Simulation summary

SCC-DFTB (tight binding) predicts that silicon-II(001) surface (10.6 Å thick film) (remark: doubtful) has a density of states within about 0.2 eV of the Fermi level of 0.461 states/eV per atom.
DFT (PBE) predicts that intermetallic PtFe(10-10) surface in R-3m (3.9 Å thick film) has a density of states within about 0.2 eV of the Fermi level of 0.974 states/eV per atom, a spin polarisation near the Fermi level of -54.27 % and a largest spin moment on one atom of 3.202 μB.
DFT (PBE) gives intermetallic Fe4Ni(100) surface in C2/m (17.5 Å thick film) a density of states within about 0.2 eV of the Fermi level of 0.971 states/eV per atom, a spin polarisation near the Fermi level of -55.13 % and a largest spin moment on one atom of 2.843 μB.
DFT (PBE) gives B1 hafnium nitride(001) surface (11.3 Å thick film) a density of states within about 0.2 eV of the Fermi level of 0.307 states/eV per atom.
DFT (PBEsol) gives intermetallic MnFeNi2(110) surface in P4/mmm (3.7 Å thick film) a density of states within about 0.2 eV of the Fermi level of 0.979 states/eV per atom, a spin polarisation near the Fermi level of -53.86 % and a largest spin moment on one atom of 3.924 μB.
DFT (PBE) predicts that the thallium tungsten chloride Tl2WCl6 in Fm-3m has a density of states within about 0.2 eV of the Fermi level of 1.209 states/eV per atom.
PW91 gives a (001) film of niobium carbide (ca. 9 Å thick, outermost niobium exchanged for hafnium) a density of states within about 0.2 eV of the Fermi level of 0.277 states/eV per atom.
DFT-LDA predicts that the sodium manganese nitride Na2MnN2 in P-3m1 has a density of states within about 0.2 eV of the Fermi level of 0.410 states/eV per atom, a spin polarisation near the Fermi level of 50.51 % and a largest spin moment on one atom of 2.530 μB.